{"formula": "galena (PbS)", "sg": "Fm-3m, No. 225", "case": "Gd substitutional on Pb (Gd_Pb)", "xc": "DD-RSH-CAM", "Gd–S nearest-neighbour bond length for charge +1 [Å]": 2.80, "off-centre displacement of the Gd atom at charge +1 [Å]": 0.00}